Relaxed structures from a DFT study of CCHNH adsorbed on Co/Si-terminated CoSi2(110)

They can include metastable forms and reference structures, such as a clean host or a free molecule. Learned potentials proposed many of the starting structures, and made any amorphous part.

A slab (C2Co30H2NSi60), relaxed in rev-vdW-DF2 with the first 54 atoms held:
95
Lattice="11.3475 0 0 -3.7825 10.6985 0 0 0 22.5" pbc="T T F"
Co 0 0 6
Si 6.935 0.446 6
Si 9.456 1.337 6
Co 5.043 1.783 6
Si 0.63 2.229 6
Si 3.152 3.12 6
Co -1.261 3.566 6
Si 5.674 4.012 6
Si 8.195 4.904 6
Co 3.783 5.349 6
Si -0.63 5.795 6
Si 1.891 6.687 6
Co -2.522 7.132 6
Si 4.413 7.578 6
Si 6.935 8.47 6
Co 2.522 8.915 6
Si -1.891 9.361 6
Si 0.63 10.253 6
Si 1.261 0.446 7.891
Co 8.195 0.892 7.891
Si 3.783 1.337 7.891
Si 6.304 2.229 7.891
Co 1.891 2.675 7.891
Si 8.826 3.12 7.891
Si 0 4.012 7.891
Co 6.935 4.458 7.891
Si 2.522 4.904 7.891
Si 5.043 5.795 7.891
Co 0.63 6.241 7.891
Si 7.565 6.687 7.891
Si -1.261 7.578 7.891
Co 5.674 8.024 7.891
Si 1.261 8.47 7.891
Si 3.782 9.361 7.891
Co -0.63 9.807 7.891
Si 6.304 10.253 7.891
Co 0 0 9.783
Si 6.935 0.446 9.783
Si 9.456 1.337 9.783
Co 5.043 1.783 9.783
Si 0.63 2.229 9.783
Si 3.152 3.12 9.783
Co -1.261 3.566 9.783
Si 5.674 4.012 9.783
Si 8.195 4.904 9.783
Co 3.783 5.349 9.783
Si -0.63 5.795 9.783
Si 1.891 6.687 9.783
Co -2.522 7.132 9.783
Si 4.413 7.578 9.783
Si 6.935 8.47 9.783
Co 2.522 8.915 9.783
Si -1.891 9.361 9.783
Si 0.63 10.253 9.783
Co 8.191 0.889 11.645
Co 1.906 2.664 11.617
Si 2.485 4.887 11.632
Co 0.633 6.25 11.606
Co -0.645 9.806 11.627
Si 1.26 0.445 11.683
Si 3.786 1.331 11.684
Si 6.291 2.229 11.72
Si 8.826 3.113 11.7
Si 0.01 4.011 11.675
Co 6.919 4.442 11.653
Si 5.013 5.753 11.716
Si 7.62 6.672 11.72
Si -1.262 7.577 11.701
Si 1.255 8.482 11.687
Si 3.78 9.363 11.688
Si 6.298 10.275 11.669
Co 5.72 7.999 11.776
Si 4.247 7.52 13.425
Co 0.013 0.007 13.535
Si 6.918 0.456 13.516
Si 9.492 1.347 13.521
Si 0.67 2.229 13.536
Co -1.202 3.566 13.531
Si 8.294 4.904 13.486
Co 3.586 5.323 13.502
Si -0.575 5.807 13.539
Co 5.006 1.75 13.551
Si 3.1 3.078 13.6
Si 5.551 4.017 13.596
Si 1.779 6.726 13.582
Co -2.41 7.13 13.628
Si 7.015 8.53 13.55
Co 2.482 8.941 13.563
Si -1.85 9.398 13.579
Si 0.565 10.242 13.552
C 6.792 5.041 14.589
N 7.424 7.361 14.958
C 6.541 6.242 15.165
H 5.629 6.463 15.738
H 7.622 7.896 15.814

A slab (C2Co30H2NSi60), relaxed in rev-vdW-DF2 with the first 54 atoms held:
95
Lattice="11.3475 0 0 -3.7825 10.6985 0 0 0 22.5" pbc="T T F"
Co 0 0 6
Si 6.935 0.446 6
Si 9.456 1.337 6
Co 5.043 1.783 6
Si 0.63 2.229 6
Si 3.152 3.12 6
Co -1.261 3.566 6
Si 5.674 4.012 6
Si 8.195 4.904 6
Co 3.783 5.349 6
Si -0.63 5.795 6
Si 1.891 6.687 6
Co -2.522 7.132 6
Si 4.413 7.578 6
Si 6.935 8.47 6
Co 2.522 8.915 6
Si -1.891 9.361 6
Si 0.63 10.253 6
Si 1.261 0.446 7.891
Co 8.195 0.892 7.891
Si 3.783 1.337 7.891
Si 6.304 2.229 7.891
Co 1.891 2.675 7.891
Si 8.826 3.12 7.891
Si 0 4.012 7.891
Co 6.935 4.458 7.891
Si 2.522 4.904 7.891
Si 5.043 5.795 7.891
Co 0.63 6.241 7.891
Si 7.565 6.687 7.891
Si -1.261 7.578 7.891
Co 5.674 8.024 7.891
Si 1.261 8.47 7.891
Si 3.782 9.361 7.891
Co -0.63 9.807 7.891
Si 6.304 10.253 7.891
Co 0 0 9.783
Si 6.935 0.446 9.783
Si 9.456 1.337 9.783
Co 5.043 1.783 9.783
Si 0.63 2.229 9.783
Si 3.152 3.12 9.783
Co -1.261 3.566 9.783
Si 5.674 4.012 9.783
Si 8.195 4.904 9.783
Co 3.783 5.349 9.783
Si -0.63 5.795 9.783
Si 1.891 6.687 9.783
Co -2.522 7.132 9.783
Si 4.413 7.578 9.783
Si 6.935 8.47 9.783
Co 2.522 8.915 9.783
Si -1.891 9.361 9.783
Si 0.63 10.253 9.783
Co 8.152 0.906 11.627
Co 6.931 4.454 11.614
Co 5.707 8.055 11.63
Si 1.226 0.438 11.691
Si 3.811 1.346 11.711
Si 6.259 2.236 11.74
Co 1.895 2.651 11.672
Si 8.828 3.126 11.693
Si -0.025 4.004 11.679
Si 2.545 4.918 11.68
Si 5.05 5.814 11.687
Co 0.633 6.215 11.675
Si 7.562 6.681 11.676
Si -1.253 7.563 11.658
Si 1.277 8.433 11.652
Si 3.799 9.373 11.665
Co -0.614 9.819 11.739
Si 6.302 10.3 11.72
Si 9.35 1.333 13.549
Si 0.598 2.305 13.502
Si 3.145 3.22 13.462
Si 5.736 4.036 13.542
Si 8.162 4.9 13.54
Si -0.707 5.784 13.499
Si 1.96 6.724 13.492
Co 8.791 7.135 13.515
Si 4.473 7.603 13.535
Co 2.571 8.92 13.504
Si -1.918 9.304 13.548
Si 0.738 10.194 13.533
Si 6.953 0.475 13.593
Co 10.071 3.554 13.578
Co 3.816 5.371 13.573
Si 6.92 8.526 13.566
Co -0.032 0.141 13.685
Co 4.989 1.863 13.669
C 1.636 0.087 14.642
N 4.025 0.511 14.958
C 2.64 0.81 15.204
H 4.614 0.464 15.797
H 2.477 1.672 15.866

A slab (C2Co30H2NSi60), relaxed in rev-vdW-DF2 with the first 54 atoms held:
95
Lattice="11.3475 0 0 -3.7825 10.6985 0 0 0 22.5" pbc="T T F"
Co 0 0 6
Si 6.935 0.446 6
Si 9.456 1.337 6
Co 5.043 1.783 6
Si 0.63 2.229 6
Si 3.152 3.12 6
Co -1.261 3.566 6
Si 5.674 4.012 6
Si 8.195 4.904 6
Co 3.783 5.349 6
Si -0.63 5.795 6
Si 1.891 6.687 6
Co -2.522 7.132 6
Si 4.413 7.578 6
Si 6.935 8.47 6
Co 2.522 8.915 6
Si -1.891 9.361 6
Si 0.63 10.253 6
Si 1.261 0.446 7.891
Co 8.195 0.892 7.891
Si 3.783 1.337 7.891
Si 6.304 2.229 7.891
Co 1.891 2.675 7.891
Si 8.826 3.12 7.891
Si 0 4.012 7.891
Co 6.935 4.458 7.891
Si 2.522 4.904 7.891
Si 5.043 5.795 7.891
Co 0.63 6.241 7.891
Si 7.565 6.687 7.891
Si -1.261 7.578 7.891
Co 5.674 8.024 7.891
Si 1.261 8.47 7.891
Si 3.782 9.361 7.891
Co -0.63 9.807 7.891
Si 6.304 10.253 7.891
Co 0 0 9.783
Si 6.935 0.446 9.783
Si 9.456 1.337 9.783
Co 5.043 1.783 9.783
Si 0.63 2.229 9.783
Si 3.152 3.12 9.783
Co -1.261 3.566 9.783
Si 5.674 4.012 9.783
Si 8.195 4.904 9.783
Co 3.783 5.349 9.783
Si -0.63 5.795 9.783
Si 1.891 6.687 9.783
Co -2.522 7.132 9.783
Si 4.413 7.578 9.783
Si 6.935 8.47 9.783
Co 2.522 8.915 9.783
Si -1.891 9.361 9.783
Si 0.63 10.253 9.783
Co 1.87 2.662 11.632
Co 0.644 6.237 11.611
Co -0.632 9.815 11.607
Si 1.247 0.432 11.691
Co 8.216 0.9 11.71
Si 3.778 1.343 11.693
Si 6.285 2.229 11.691
Si 8.825 3.139 11.666
Si -0.006 4.008 11.688
Co 6.925 4.454 11.659
Si 2.517 4.891 11.685
Si 5.027 5.782 11.707
Si 7.579 6.668 11.69
Si -1.254 7.576 11.683
Co 5.673 8.014 11.691
Si 1.245 8.463 11.671
Si 3.777 9.356 11.715
Si 6.299 10.246 11.675
Si 6.823 0.424 13.453
Si 0.616 2.175 13.546
Co -1.258 3.558 13.54
Si 5.635 4.012 13.507
Si 8.231 4.91 13.523
Si -0.579 5.772 13.532
Co -2.467 7.111 13.545
Si 4.338 7.552 13.527
Si 7.004 8.382 13.537
Co 2.429 8.904 13.529
Si -1.857 9.357 13.538
Co 4.998 1.791 13.576
Si 3.057 3.086 13.563
Co 3.735 5.312 13.558
Si 1.835 6.655 13.592
Si 0.535 10.246 13.566
Co 7.548 10.591 13.572
Si 9.377 1.41 13.715
C 5.98 10.551 14.649
N 5.643 8.192 14.879
C 5.288 9.549 15.234
H 5.786 7.545 15.667
H 4.412 9.669 15.882
